Computed values

| Compound | Space group | Method | Result |
|---|---|---|---|
| V2O5 (vanadium pentoxide) | C2/m, monoclinic | an optimally tuned hybrid (PBE-based) | min. direct gap minus E_g (optimally tuned hybrid DFT) 0.41 eV; tuned percentage of short-range HF exchange 20.5 %; position variance ⟨r²⟩ − ⟨r⟩² of the tuning Wannier function 1.02 Å² |
| KNa5O3 | P3m1, trigonal | an optimally tuned hybrid (PBE-based) | min. direct gap minus E_g (optimally tuned hybrid DFT) 0.03 eV; tuned percentage of short-range HF exchange 28.7 %; position variance ⟨r²⟩ − ⟨r⟩² of the tuning Wannier function 1.20 Å² |
| ordered K0.5Li0.5SbO3 | P-31m, trigonal | an optimally tuned hybrid (PBE-based, with a spin-orbit correction) | min. direct gap minus E_g (optimally tuned hybrid DFT) 0.27 eV |
| Hg3SnF6 | C2/m | an optimally tuned hybrid (PBE-based, with a spin-orbit correction) | min. direct gap minus E_g (optimally tuned hybrid DFT) 0.42 eV |
| KLi2NbO4 | P3_121, trigonal | an optimally tuned hybrid (PBE-based, with a spin-orbit correction) | min. direct gap minus E_g (optimally tuned hybrid DFT) 0.17 eV |
| SrAl2Te4 | I422, tetragonal | an optimally tuned hybrid (PBE-based, with a spin-orbit correction) | min. direct gap minus E_g (optimally tuned hybrid DFT) 0.38 eV |
| CsAuO2 | Cmcm, orthorhombic | an optimally tuned hybrid (PBE-based, with a spin-orbit correction) | min. direct gap minus E_g (optimally tuned hybrid DFT) 0.36 eV |
| BaB4O7 (barium tetraborate) | Pmn2_1, orthorhombic | an optimally tuned hybrid (PBE-based, with a spin-orbit correction) | min. direct gap minus E_g (optimally tuned hybrid DFT) 0.37 eV |
| ordered CsMg0.5Hg0.5F3 | Fm-3m, cubic | an optimally tuned hybrid (PBE-based, with a spin-orbit correction) | min. direct gap minus E_g (optimally tuned hybrid DFT) 0.00 eV |
| Li5CuS3 | P3m1, trigonal | an optimally tuned hybrid (PBE-based, with a spin-orbit correction) | min. direct gap minus E_g (optimally tuned hybrid DFT) 0.12 eV |
| KZnAs | P-6m2, hexagonal | an optimally tuned hybrid (PBE-based, with a spin-orbit correction) | min. direct gap minus E_g (optimally tuned hybrid DFT) 0.11 eV |
| CaMg3Zn2P4 | P-3m1, trigonal | an optimally tuned hybrid (PBE-based, with a spin-orbit correction) | min. direct gap minus E_g (optimally tuned hybrid DFT) 0.60 eV |